Simulation summary

- niobium indium carbide MAX phase, cadmium on the indium site, Cd doping level: 12.5%: r2SCAN density of states within about 0.4 eV of the Fermi level 0.418 states/eV per atom
- L12 YAl3 in Pm-3m: r2SCAN density of states within about 0.4 eV of the Fermi level 0.282 states/eV per atom
- FeB4 in Pnnm: PBEsol (remark: doubtful) density of states within about 0.4 eV of the Fermi level 0.299 states/eV per atom
- HfZrCN in #160, neutral carbon monovacancy, 28-atom host supercell: PBEsol density of states within about 0.4 eV of the Fermi level 0.261 states/eV per atom
- Ru (ruthenium) in #63: r2SCAN density of states within about 0.4 eV of the Fermi level 0.774 states/eV per atom
- Nb6BiSb in #200: PBEsol density of states within about 0.4 eV of the Fermi level 0.685 states/eV per atom
- Pt3Pd2Ni3Si4 in Pm: r2SCAN density of states within about 0.4 eV of the Fermi level 0.194 states/eV per atom
- SnPbSi2CGe3 in #6: r2SCAN density of states within about 0.4 eV of the Fermi level 0.120 states/eV per atom, energy of mixing from SnSi3CGe3 and SnPb3CGe3 in the Amm2 structure 33.69 meV/atom
- NbW3Se8 in #25, neutral selenium monovacancy (site 2 of 4), 24-atom host supercell: PBE+D3(BJ) (remark: doubtful) density of states within about 0.4 eV of the Fermi level 0.197 states/eV per atom
- PdNiGeSi in #25, tin on the germanium site, Sn doping level: 25%: revPBE density of states within about 0.4 eV of the Fermi level 0.307 states/eV per atom
- ScTaMo4 in F-43m: WC density of states within about 0.4 eV of the Fermi level 0.579 states/eV per atom
- IrSn2 in Fm-3m, Al substituting for Sn, 1 in 16: PBEsol density of states within about 0.4 eV of the Fermi level 0.449 states/eV per atom
- ThSiS in #139, germanium on the silicon site, substitution level 1/10: r2SCAN+SOC (remark: doubtful) density of states within about 0.4 eV of the Fermi level 0.173 states/eV per atom
- GaAlNAs in #156, sulfur on the arsenic site, S doping level: 25%: PBEsol density of states within about 0.4 eV of the Fermi level 0.163 states/eV per atom
- epsilon-titanium hydride: PBEsol density of states within about 0.4 eV of the Fermi level 0.392 states/eV per atom
- tetragonal dimanganese arsenide in #129, silicon on the arsenic site, substitution level 1/8: r2SCAN density of states within about 0.4 eV of the Fermi level 0.596 states/eV per atom, spin polarisation near the Fermi level -7.87 %, net spin moment of the cell 57.43 μB, largest spin moment on one atom 3.959 μB